First-principles data

Al2PAs (P-4m2, no. 115) (+2% biaxial strain parallel to (001)) was studied in DFT (PBEsol), where its aggregate compressional wave velocity V_P equals 6.554 km/s, its transverse elastic wave velocity in the polycrystal equals 3.744 km/s and its Debye temperature from elastic wave velocities equals 441.9 K.

Within PET-OMAD-S (machine-learned potential), C15 LaPt2 (Fd-3m) is found to have an aggregate compressional wave velocity V_P of 3.833 km/s, a transverse elastic wave velocity in the polycrystal of 1.937 km/s and a Debye temperature from elastic wave velocities of 239.8 K. When it is measured, the Debye temperature is 236 K.

Within PET-OMAD-S (machine-learned potential), CsCaH3 (Pm-3m) is found to have an aggregate compressional wave velocity V_P of 4.126 km/s, a transverse elastic wave velocity in the polycrystal of 2.659 km/s and a Debye temperature from elastic wave velocities of 327.5 K.

Si4GeC3 (P-43m, no. 215) was studied in DFT (PBEsol), where its aggregate compressional wave velocity V_P equals 9.132 km/s, its transverse elastic wave velocity in the polycrystal equals 5.408 km/s and its Debye temperature from elastic wave velocities equals 766.4 K.

Within GFN1-xTB (tight binding), Al4As3P (P-43m, no. 215) is found to have an aggregate compressional wave velocity V_P of 5.598 km/s, a transverse elastic wave velocity in the polycrystal of 2.948 km/s and a Debye temperature from elastic wave velocities of 352.8 K.

Within r2SCAN meta-GGA, MoAl3 (Pm-3m, no. 221) (remark: doubtful: the cell is unstable against strain in DFT) is found to have an aggregate compressional wave velocity V_P of 6.785 km/s, a transverse elastic wave velocity in the polycrystal of 3.718 km/s and a Debye temperature from elastic wave velocities of 499.3 K.

Within PET-OMAD-S (machine-learned potential), SrH2 (Fm-3m) is found to have an aggregate compressional wave velocity V_P of 4.647 km/s, a transverse elastic wave velocity in the polycrystal of 2.701 km/s and a Debye temperature from elastic wave velocities of 353.1 K.

Within DFT (PBEsol), B2 TaMo is found to have an aggregate compressional wave velocity V_P of 5.107 km/s, a transverse elastic wave velocity in the polycrystal of 2.514 km/s and a Debye temperature from elastic wave velocities of 331.3 K.